DFT results

β-brass (CuZn) ((111)-plane biaxial strain: +2%) was studied in DFT-LDA, where its theoretical band gap equals 0.00 eV. Experiment gives unstrained CuZn (Pm-3m) a band gap of 0 eV (metallic, no gap).
Within HSE06@PBE, cubic BAs (ε = +4.5% along [111], all other strain components zero) is found to have a theoretical band gap of 1.71 eV. In experiments on unstrained BAs (cubic, F-43m), the band gap is 1.81 eV.
Li$_{2}$CuSb (F-43m) (uniaxial strain ε = +2% along [111]) was studied in GW (G0W0 from PBE), where its theoretical band gap equals 0.65 eV.
Within DFT (PBEsol), ordered GaP$_{0.75}$As$_{0.25}$ (P-4m2) is found to have a theoretical band gap of 1.30 eV. In experiments on GaP0.75As0.25 (alloy, F-43m), the band gap is 2.12 eV (300 K, indirect, single-crystal epitaxial film, optical measurement).